formula	case	functional	remark	energy of the transition state with respect to the separated reactants [eV]	activation barrier relative to the adsorbed state [eV]
non-crystalline SiO$_{2}$ with 4.1 surface OH groups per square nanometer	reaction [C2H3O2]* + Hf(OiPr)4 → OiPr* + [C2H3O2]Hf(OiPr)3 (Hf(OiPr)4 = tetraisopropoxohafnium) at a full inhibitor layer of acetic acid (bound by AcOH + OH* → C2H3O2* + H2O; 3.4 per nm²), less one molecule per cell,, 1.45 nm² supercell	HSE06-D3(BJ)//r2SCAN+rVV10	not checked against measurements; an unconfirmed saddle; one patch of a glass that a learned potential made; the slab has a lower form	-0.80	0.78